DFT results

At the HSE06 hybrid DFT level, a two-dimensional crystal of cadmium(II) bromide (bilayer, parallel stacking, Br above subsurface Br) shows an E_vac − E_VBM of 8.04 eV.
At the DFT-LDA level, a two-dimensional crystal of tin(IV) sulfide (2L, parallel, top-layer S over bottom-layer Sn) shows an E_vac − E_VBM of 6.90 eV.
According to PBE+D4, a two-dimensional crystal of magnesium dichloride (parallel-stacked bilayer, Cl on top of Cl) has an E_vac − E_VBM of 8.22 eV.
According to DFT-LDA, a two-dimensional crystal of MoSTe (bilayer, one layer rotated by 180°, S at the hollow site) (remark: doubtful) has an E_vac − E_VBM of 3.69 eV.
According to HSE06 hybrid DFT, a two-dimensional crystal of tungsten(IV) selenide (2L, parallel, top-layer Se over bottom-layer W) (remark: doubtful) has an E_vac − E_VBM of 5.45 eV.
According to r2SCAN+rVV10, a sheet of PbBi2Te4 (two layers, turned 180°, Te over a deeper Te) (remark: doubtful) has an E_vac − E_VBM of 5.20 eV.
According to optB88-vdW, a two-dimensional crystal of WSeTe (bilayer, 180° twist, Te on top of W) (remark: doubtful) has an E_vac − E_VBM of 5.57 eV.
According to r2SCAN meta-GGA, a two-dimensional crystal of tungsten disulphide (bilayer, 180° twist, S on top of W) has an E_vac − E_VBM of 5.52 eV.
According to PBE+D3(BJ), a sheet of BiSbTe3 (two layers, parallel, Te over Te) has an E_vac − E_VBM of 4.91 eV.
According to HSE06 hybrid DFT, a sheet of ZrS2 has an E_vac − E_VBM of 7.05 eV.
According to rev-vdW-DF2, a sheet of GaSe (two layers, parallel, Se over Se) has an E_vac − E_VBM of 5.78 eV.
At the vdW-DF-C09 level, a sheet of BiSbSe3 (remark: doubtful) shows an E_vac − E_VBM of 5.69 eV.